Task: estimate the PBEsol result for InAl2N3 (P3m1, #156) (+0.75% (10-10) biaxial strain) (remark: doubtful).
Answer: total (electronic + ionic) dielectric constant 10.4

Task: estimate the PBEsol result for LiHfPtTl (F-43m).
Answer: total (electronic + ionic) dielectric constant 25.5

Task: estimate the r2SCAN result for MgHgZnS3 (Imm2, #44).
Answer: total (electronic + ionic) dielectric constant 11.7

Task: estimate the PBEsol result for ordered Mg0.5Cd0.5S (Cm, #8).
Answer: total (electronic + ionic) dielectric constant 8.0

Q: What does r2SCAN+D3(BJ)-ATM give for Ca3Ga2O6 (I4/mmm) (at 3 GPa)?
A: The total (electronic + ionic) dielectric constant is 26.5.

Q: What does PBEsol give for K3TlBr4 (Pm-3m)?
A: The total (electronic + ionic) dielectric constant is 9.9.

Q: What does r2SCAN give for BaSiS3 (C2/m, #12)?
A: The total (electronic + ionic) dielectric constant is 12.5.

Q: What does PBEsol give for YLiO2 (R-3m)?
A: The total (electronic + ionic) dielectric constant is 23.0.

Task: estimate the PBEsol result for Ag2InBiCl6 (R3).
Answer: total (electronic + ionic) dielectric constant 17.0

Q: What does PBEsol give for SrCoO6Br (P312, #149) (+0.5% axial strain in the [0001] direction) (remark: doubtful)?
A: The total (electronic + ionic) dielectric constant is 13.3.

Task: estimate the PBEsol result for SbNO (Cc, #9) (+1% (001) biaxial strain).
Answer: total (electronic + ionic) dielectric constant 8.0

Q: What does PBEsol give for BeHgS2 (Pmc21) (remark: doubtful)?
A: The total (electronic + ionic) dielectric constant is 12.9.

Task: estimate the PBEsol result for Hf3Ge3N8 (R-3m, #166).
Answer: total (electronic + ionic) dielectric constant 26.1

Q: What does PBEsol give for NaAgNb6O16 (C2, #5)?
A: The total (electronic + ionic) dielectric constant is 29.1.

Q: What does PBEsol give for Cs2Mg2Si2O7 (P-31m, #162)?
A: The total (electronic + ionic) dielectric constant is 10.6.

Q: What does r2SCAN give for chalcopyrite AgAlSe2 (+1% axial strain in the [001] direction)?
A: The total (electronic + ionic) dielectric constant is 8.4.

Task: estimate the PBEsol result for HfO2 (Pmn21).
Answer: total (electronic + ionic) dielectric constant 20.8
Experimentally, HfO2 (phase not stated) has a static permittivity of 25 (bulk value).

Q: What does PBEsol give for orthorhombic BaSi2 (+1% axial strain in the [001] direction) (remark: doubtful)?
A: The total (electronic + ionic) dielectric constant is 20.4.

Q: What does r2SCAN give for Li3TaSe2Te2 (Cmm2)?
A: The total (electronic + ionic) dielectric constant is 4.5.

Task: estimate the r2SCAN result for Ca2SiSe4 (Ama2, #40).
Answer: total (electronic + ionic) dielectric constant 12.4

Task: estimate the r2SCAN result for Cs2OsO2F4 (C2/m) (+2.4% uniaxial strain along [001], other dimensions held).
Answer: total (electronic + ionic) dielectric constant 7.7

Task: estimate the r2SCAN+D3(BJ) result for Li2H4O2BrI (Pmm2, #25) (-1% axial strain in the [001] direction).
Answer: total (electronic + ionic) dielectric constant 12.2

Q: What does PBEsol give for In2Al5Sb7 (I-4m2, #119) (remark: doubtful)?
A: The total (electronic + ionic) dielectric constant is 14.9.

Q: What does PBEsol give for Mg2CdZnSe4 (R3m, #160) (remark: doubtful)?
A: The total (electronic + ionic) dielectric constant is 9.0.